First-principles data

Formula	Symmetry	Case	Method	Calculated E_g [eV]
InGa₃Sb₂As₂	P3m1	ε_[11̄00] = +3.6%, uniaxial	DFT-HSE06	0.00